DFT results

trigonal BiCoTeO6 in P-31c, No. 163
functional: r2SCAN+U
D_calc: 7.31 g/cm^3
E_hull (compound itself excluded from the hull): -43 meV per atom

rhombohedral MgCrF6 in R-3, No. 148
functional: r2SCAN meta-GGA
D_calc: 3.29 g/cm^3
E_hull (compound itself excluded from the hull): -41 meV per atom
energy of cohesion: 4.48 eV per atom